Crystal & Symmetry & Case & observed & Method & Remark & Result \\
\hline
GdPtPO & P4/nmm & - & - & LDA (VWN) & - & electronic DOS in a window of about ±0.2 eV centered on the Fermi energy 0.427 states/eV per atom; DOS spin polarization near EF -23.53 %; largest atomic spin magnetic moment 6.849 μB \\
TiNbGe2Si2 & F222 & - & - & DFT-PBEsol & - & θD^el 571.6 K \\
AlSnO3 & P-31m & - & - & DFT-PBEsol & - & reciprocal of the direction-averaged inverse hole effective mass 0.482 m0; shear modulus (VRH average) 46.38 GPa; E_VRH 121.8 GPa; elastic constant C11 236.6 GPa; elastic constant C12 77.86 GPa \\
BaCaSr2Zn2Bi4 & Cm & - & - & DFT-HSE06 & - & computed lowest direct bandgap 0.276 eV \\
HgMgTe2 & R3m & - & - & DFT (LDA) & - & average volume per atom 32.7 Å³ per atom \\
Zr3Pb3C4Ge2 & Pmm2 & - & - & DFT-r2SCAN & doubtful: it includes the strain energy of another functional's geometry & formation energy from the elements 0.62 eV per atom \\
C12H36Cl12O6S6Tc3 & P-1 & under 3 GPa & - & DFT (LDA) & doubtful & average electron effective mass 4.06 m0 \\
Y2AuPt3 & P4mm & - & - & DFT-PBEsol & - & bulk modulus 136 GPa \\
UCo2 & Fd-3m & - & a = 6.978 Å (C15), density = 13.83 g/cm³ (C15) & DFT-PBEsol & - & a-axis lattice constant 6.815 Å; density ρ 14.94 g cm⁻³; mean NN distance 2.548 Å \\
SrNiCuAu & Pm & +1% equibiaxial strain in (100), other strain components zero & - & DFT-PBEsol & - & electronic DOS in a window of about ±0.2 eV centered on the Fermi energy 0.475 states/eV per atom; strain energy per atom 1.928 meV/atom; avg. in-plane stress (+ = tension) 1.598 GPa \\
AsSeBr & P3m1 & - & - & PET-OMat-S+D3(BJ) (machine-learned potential) & without LO-TO splitting & maximum zone-center phonon frequency (no LO-TO splitting) 264 cm⁻¹ \\
Ti3Re8Al & P3m1 & (0001) biaxial strain, ε = +1.5% & - & DFT-r2SCAN & - & strain energy per atom 8.818 meV/atom; avg. in-plane stress (+ = tension) 5.918 GPa \\